Formula & Case & Method & Remark & Vertical level above valence band of 4H-SiC (charge -1 to 0) [eV] & Relaxation energy after the vertical transition (charge -1 to 0) [eV] & Mass-weighted displacement ΔQ between the charge states (0/-1) [amu^½ Å] \\
\hline
a Si vacancy near the interface of SiO2 on 4H-SiC(11-20) & 0.7 Å into the 4H-SiC from interface 1, at a site bonded to 3 C + 1 O & HSE06 hybrid DFT & one site in one model; a metastable level; the defect moves or rebonds away from this site; includes a wider rearrangement of the stack; its rebonding leaves an atom further out short of a bond; this method missed its lab check; includes rebonding & 2.17 & 0.64 & 12.3 \\